{"formula": "diffusion of the interstitial Al along the Σ5 (210)[001] symmetric tilt grain boundary in rock-salt TiN", "xc": "PBEsol", "remark": "not checked against measurements", "energy of the defect at the boundary minus that of the same defect in bulk TiN [eV]": -7.57}
{"formula": "the aqueous cleavage of the Al-N bond of Al(OH)F(H2O)-NHAl(OH)2(H2O) (a cluster model of AlN) by HF with H3O⁺", "case": "3 further explicit waters, etchant at 1 mol/L, its parts already together, a path on which the metal first binds the new group", "xc": "PBE0-D3(BJ)/SMD//B3LYP-D4", "remark": "this method missed its lab check; includes the metal's uptake of water; the metal may hold too few waters; forms with a further bridge, which can be much lower, were left out", "Gibbs free energy of the reactant complex relative to the separated reactants at 25 °C [kJ mol⁻¹]": -55.2, "G_rel of the 1st TS (forming Al–F bond, 25 °C, zero at separated reactants) [kJ mol⁻¹]": -42.1, "free energy at 25 °C of the intermediate with the bond unbroken and a new non-aqua ligand on the metal centre, relative to the isolated reactants [kJ mol⁻¹]": -75.7, "G(TS2) − G(separated reactants) for the Al–N bond-breaking step at 25 °C [kJ mol⁻¹]": -14.9, "Gibbs energy ΔG of the post-reactive complex relative to the reactants at infinite separation (25 °C) [kJ mol⁻¹]": -130.9}
{"formula": "non-polar orthorhombic (Pbcn) Hf0.75Zr0.25O2 with Si on 3.12% of the cation sites", "case": "stress-free, one quasi-random Hf23Zr8SiO64 cell", "xc": "HSE06 on r2SCAN+rVV10 geometries", "remark": "not checked against measurements", "calculated VBM–CBM gap (counting any defect levels) [eV]": 6.02}
{"formula": "diamond cubic Si", "case": "complex formed by a substitutional Au impurity and a substitutional Sb impurity, charge 0, spin 1, about C3v symmetry, nucleus: Au with 3 Si at 2.39 to 2.40 Å and 1 Sb at 2.62 Å, part of the defect and with the most spin", "xc": "DD-PBE0 on HSE06 geometries", "remark": "transition-metal guests' couplings missed their lab check; the ground state is unsure; the orbital term is left out, and may be large", "A_iso(¹⁹⁷Au) [MHz]": -34.7, "gold-197 anisotropic hf parameter b (A∥ = a + 2b) [MHz]": -10.0}
{"formula": "layered hexagonal (held flat) GaN with Gd on 33.3% of the cation sites", "case": "clamped to the wurtzite phase's (0001) plane at +2% biaxial strain, one quasi-random Ga32Gd16N48 cell", "xc": "HSE06 on r2SCAN+rVV10 geometries", "remark": "not checked against measurements", "energy difference from the wurtzite film, E − E_film(wurtzite) [meV per formula unit]": 288.6}
{"formula": "amorphous In-Ga oxide (In:Ga = 2:1)", "case": "O atom (bonded to 1 In and 2 Ga at 1.82 to 2.04 Å), defect-free, quenched sample 7", "xc": "r2SCAN", "remark": "such values missed their lab check; a learned potential made the glass", "¹⁷O quadrupolar coupling constant C_Q [MHz]": 5.72, "EFG asymmetry parameter η": 0.18}
{"formula": "C-on-Si substitution at the coincidence heterointerface of Pnma NiSi(010) and WC-prototype TaN(0001) with Ta termination", "case": "solute coverage 1 atom per 1.42 nm², 5:19 coincidence cell, 7.4° rotation, TaN strained 3.5% and -3%", "xc": "PBEsol", "remark": "not checked against measurements; an idealized interface, with no sites tried inside the TaN; the solute relaxes over 1 Å off that site", "E_seg,min (from a substitutional site in bulk NiSi, negative if bound) [eV]": -2.27}
{"formula": "reaction of H3PO4 with the titanium silicate model compound Ti(OH)3-OSi(OH)3 to break the Ti–O bond under aqueous conditions", "case": "3 added explicit waters, c(etchant) = 1 mol/L, via initial addition of the new group to the metal", "xc": "B3LYP-D4/C-PCM", "remark": "this method missed its lab check; the metal has fewer neighbors than in many solids, so may react far more easily than its film; the metal may hold too few waters; ωB97M-V's barriers on metals are below measured ones; forms with a further bridge, which can be much lower, were left out", "G(top) − G(bottom) at 25 °C for the two points that set the ωB97M-V barrier [kJ mol⁻¹]": 55.9}
{"formula": "Sn_4 on Ru(0001) with 1 ML of H in fcc hollows", "case": "most stable configuration found, no reaction with the surface", "xc": "r2SCAN+rVV10", "remark": "this method missed its lab check", "E_bind per atom, free-atom reference (positive = stable) [eV]": 3.65, "dissociation energy into adsorbed 2-atom and 2-atom clusters [eV]": 0.05}
{"formula": "H_i near the a-HfO2/1L-WSe2 interface", "case": "0.3 Å into monolayer WSe2 from interface 2, bonded to 1 O in charge state +1 and to 1 Se in charge state -1", "xc": "HSE06+D3(BJ)", "remark": "one site in one model; one charge is only metastable; includes a wider rearrangement of the stack; the defect moves or rebonds away from this site; its depth differs with its charge; this method missed its lab check", "thermodynamic charge-state transition energy (+1/-1) measured from the valence band top of amorphous HfO2 [eV]": 4.69, "thermodynamic transition level (+1/-1), energy below the conduction band minimum of amorphous HfO2 [eV]": 0.86}
{"formula": "TaC/o-HfO2/TaC stack in short circuit ((001)-oriented Pca2_1 film, C-terminated (111) electrodes)", "case": "8 cation planes thick, rock-salt TaC strained to fit the film, single domain, polarization counted from cubic fluorite", "xc": "PBEsol on r2SCAN+rVV10 geometries", "remark": "the same calculation in HSE06 missed its lab check; an electrode reconstructed; an interface reacted", "Schottky barrier for electrons Φ_Bn (P toward the contact) [eV]": 3.11, "E_F − E_V at the interface that the polarisation points towards [eV]": 1.40}
{"formula": "low-density amorphous InGaZnO4 (5.53 g/cm³)", "case": "O atom (bonded to 1 In, 1 Ga and 1 Zn; 3.36 Å from the defect) at an O vacancy with one H 4.3 Å away (charge +1; as H on metal; the missing O was bonded to 3 Ga and 1 Zn; the metals nearest to the vacant site are Ga at 2.1 Å, Zn at 2.2 Å, Ga at 2.4 Å, Ga at 2.5 Å and Ga at 3.1 Å)", "xc": "r2SCAN", "remark": "not checked against measurements; a learned potential made the glass; the structure isn't a minimum in HSE06; without the cell's charged background, about 0.2 eV higher per unit of positive charge; with the core hole its sign may differ", "initial-state oxygen 1s core-electron binding energy minus its mean value in the film without defects [eV]": 0.19, "initial-state O 1s core-level binding energy shift relative to the same atom in the defect-free structure [eV]": 0.43}
{"formula": "reaction Al(Me-amd)Cl* → AlCl* + Me-amd* on Al-terminated NiAl(100)", "case": "Me-amd: N,N'-dimethylacetamidinate", "xc": "harmonic transition-state theory on rev-vdW-DF2", "remark": "this method missed its lab check on barriers; a lower minimum than the products' lies just after the saddle", "log10 of the reverse rate coefficient in s⁻¹ per surface site at 300 °C, for unit coverages of the reacting species": 6.3}
{"formula": "baddeleyite-type HfO2", "case": "complex formed by Al at the Hf position and Al at the Hf position, overall spin moment 1 μB when the defect charge is -1, 0 μB when it is -2, metastable arrangement when it is -2", "xc": "r2SCAN", "remark": "one charge is never the lowest (negative U); the host also self-traps holes; from an extrapolated curve; such barriers missed their lab check, and real ones can be far lower", "ΔE_b for hole capture, q = -2 (classical, from potential energy curves along the configuration coordinate) [eV]": 0.05, "Marcus barrier height for hole trapping at the defect with charge -2 [eV]": 0.09}
{"formula": "dissociation of adsorbed SiICH3 into adsorbed SiCH3 and I on Si/Ti-terminated C54 TiSi2(131) (a < b < c setting)", "xc": "harmonic transition-state theory on optB88-vdW//rev-vdW-DF2", "remark": "the same calculation in rev-vdW-DF2 missed its lab check on barriers", "base-10 logarithm of the forward reaction rate constant in s⁻¹ at 200 °C": 11.3, "base-10 logarithm of the forward reaction rate constant in s⁻¹ at 300 °C": 11.5, "base-10 logarithm of the forward reaction rate constant in s⁻¹ at 400 °C": 11.6, "log10 of the reverse rate coefficient in s⁻¹ per surface site at 300 °C, for unit coverages of the reacting species": 3.5}
{"formula": "single Co adatom on Zn-substituted Cu(100) (Zn in 1/4 of the top layer)", "xc": "RPBE", "remark": "not checked against measurements; the added element's arrangement is assumed", "E_d (hopping, easiest direction) [eV]": 0.610, "activation barrier for atomic exchange between the adatom and the surface layer [eV]": 0.606}
{"formula": "bare CuO(111)", "case": "reaction Cu* + 2 Hacnac(g) → Cu vacancy holding 2 H + Cu(acnac)2(g) (acnac = 4-iminopent-2-en-2-olate) at a top Cu atom (originally bonded to 3 O), 1.39 nm² cell", "xc": "r2SCAN+rVV10", "remark": "this method missed its lab check on which materials etch; another spin state is close in energy; r2SCAN+rVV10 distorts this crystal's cell", "overall ΔE per removed atom [eV]": -0.78}
{"formula": "gaseous V(OMe)3", "case": "name: trimethoxovanadium", "xc": "CCSD(T)//ωB97X-D3(BJ)", "remark": "not checked against measurements", "EA (adiabatic) [eV]": 0.65, "E(neutral) − E(anion) at the anion's equilibrium geometry [eV]": 1.60}
{"formula": "monoclinic Ga2O3", "case": "Tc at the Ga position, charge +3, spin 1/2, on the Ga site with 4 O at a mean 1.84 Å, about Cs symmetry, nucleus: O with 1 Tc at 1.75 Å and 1 Ga at 2.18 Å, 1.75 Å from the atom with the most spin", "xc": "HSE06", "l = 1 component of the spin population in the atom's PAW sphere [electrons]": 0.031}
{"formula": "β-Si3N4(0001) terminated with 6.0 NH2 and 6.0 NH groups per nm²", "case": "reaction N-H* + B(OMe)3 → N-B(OMe)2* + MeOH (first ligand exchange), 1.50 nm² supercell", "xc": "rev-vdW-DF2//r2SCAN+rVV10", "remark": "not checked against measurements", "ΔE_ads of the pre-reaction complex (negative when bound) [eV]": -0.51, "reaction energy from separated reactants to separated products [eV]": 0.04, "reaction energy ΔE_r before product desorption, referenced to the separated reactants [eV]": -0.21, "gaseous product desorption energy [eV]": 0.24}
{"formula": "Al3Zr", "sg": "#139", "case": "F atoms randomly occupying interstitial sites, D0₂₃-type, 5.8 for every 100 host lattice sites, no phonons, directionally averaged", "xc": "r2SCAN + Kubo-Greenwood on PBEsol geometries", "remark": "not checked against measurements", "residual (zero-temperature) resistivity [μΩ cm]": 92.0, "ratio of residual resistivity ρ_0 to defect content [μΩ cm per % of sites]": 16}
{"formula": "corundum (Al2O3)", "case": "complex formed by N at the O position and an O vacancy, total magnetic moment 1 μB for q = 0 and 0 μB for q = -1", "xc": "r2SCAN + one-dimensional multiphonon theory with HSE06 coupling", "remark": "such values missed their lab check badly, and real capture can be far faster", "direct nonradiative multiphonon electron capture cross section at T = 300 K, initial charge state 0 [cm²]": 4.9e-18}
{"formula": "C-type Y2O3", "case": "Sb at the Y position, charge +1, spin 1/2, on the Y site with 6 O at a mean 2.28 Å, about C3 symmetry, nucleus: Y with 6 O at 2.23 to 2.40 Å, 3.52 Å from the atom with the most spin, mean of 3 alike", "xc": "r2SCAN on HSE06 geometries", "remark": "this charge is never the stable one; the isotropic part lacks core polarization", "⁸⁹Y Fermi contact coupling a_iso [MHz]": -1.97, "⁸⁹Y uniaxial hyperfine constant (A∥ − a_iso)/2 [MHz]": -0.19}
{"formula": "aqueous cleavage of the Si-H bond of SiF3-H by HF2⁻ with NH4⁺", "case": "explicit solvation by 3 extra waters, 1 molar etchant in preassociated form, associative channel", "xc": "r2SCAN-D4/SMD//B3LYP-D4", "remark": "this method missed its lab check", "ΔG(INT4) vs. separated reactants (adduct, 25 °C) [kJ mol⁻¹]": -18.6, "Gibbs energy of the fifth transition state relative to the separated reactants (Si-H breaks and H transfer, 25 °C) [kJ/mol]": -14.8, "Gibbs energy ΔG of the post-reactive complex relative to the reactants at infinite separation (25 °C) [kJ mol⁻¹]": -129.4}